DFT results

compound; space group; functional; smallest first-neighbour distance of antimony [Å]; d_max from Sb to its first coordination shell [Å]
SbP5; Cm; r²SCAN+D3(BJ); 2.528; 2.933
BaSbAs2; C2/m; DFT-r2SCAN; 2.646; 2.850
SbSe2; C2/m, No. 12; HSE06+D3; 2.568; 2.884
Pb3Sb2O8; C2/m; r²SCAN+rVV10; 1.904; 1.933
Sb2O3; P21/m; r²SCAN+D3(BJ); 1.967; 2.004